First-principles data

compound & space group & theory & remark & ΔH$_f$ [eV/atom] \\
\hline
Hf$_2$AlSi$_2$ & Immm & r2SCAN & - & -0.7 \\
Au$_2$C$_3$S$_3$ & P$\bar{1}$ & r2SCAN & doubtful: it includes the strain energy of another functional's geometry & 0.1 \\
K$_2$NaIrH$_6$ & Fm$\bar{3}$m & r2SCAN+SOC & - & -0.5 \\
Mn$_3$Al$_{10}$ & P6$_3$/mmc & AM05 & doubtful: it includes the strain energy of another functional's geometry & -0.2 \\
Cs$_2$BaCd$_2$S$_4$ & C2/m & AM05 & doubtful: it includes the strain energy of another functional's geometry & -1.1 \\
Ta$_5$V$_4$Mo & Cm & MACE-MPA-0 (machine-learned potential) & - & 0.0 \\
Zr2PtGe2 & P4/mbm & optB88-vdW & doubtful: it includes the strain energy of another functional's geometry & -0.7 \\
Sn$_6$SiO$_8$ & F$\bar{4}$3m & rev-vdW-DF2 & doubtful: it includes the strain energy of another functional's geometry & -1.8 \\